First-principles data

HfPd$_8$ in #139 by vdW-DF-C09 -> E$_f$ -0.46 eV/atom
TiNbMn$_4$ in #164 by PBEsol -> E$_f$ -0.26 eV/atom
InGa$_6$P$_3$Sb$_4$ in #160 by N12 -> E$_f$ -0.13 eV/atom
SrCaLa$_2$Ag$_2$Te$_6$ in #6 by AM05 (remark: doubtful: it includes the strain energy of another functional's geometry) -> E$_f$ -1.24 eV/atom
Mg$_4$Cd$_2$STe$_5$ in #156 by PBEsol -> E$_f$ -0.68 eV/atom
TiBi in P213 by r2SCAN -> E$_f$ -0.17 eV/atom
TaTiNb$_5$Pd in #71 by r2SCAN -> E$_f$ -0.04 eV/atom
Mn$_5$Fe in #38 by TM (remark: doubtful: it includes the strain energy of another functional's geometry) -> E$_f$ 0.08 eV/atom
Mo$_4$IrCoSi$_2$ in #115 by LDA (remark: doubtful: it includes the strain energy of another functional's geometry) -> E$_f$ -0.09 eV/atom
Hf$_5$Si$_2$N$_3$ in #166 by PBEsol -> E$_f$ -1.36 eV/atom
Y$_3$Sc$_3$B$_2$N$_8$ in #160 by PBEsol -> E$_f$ -0.97 eV/atom
NaSb$_3$O$_4$Br$_2$ in #38 by PBEsol -> E$_f$ -1.37 eV/atom
CuAgCdGeSe$_2$Te$_2$ in #1 by LDA (remark: doubtful: it includes the strain energy of another functional's geometry) -> E$_f$ -0.09 eV/atom
FeSi$_5$ in #140 by PET-OMat-S (machine-learned potential) -> E$_f$ 0.03 eV/atom
PbLiSeF in #129 by PET-MAD-S 1.6 (machine-learned potential) -> E$_f$ -1.66 eV/atom
ZrTaHf$_6$ in #38 by r2SCAN -> E$_f$ 0.10 eV/atom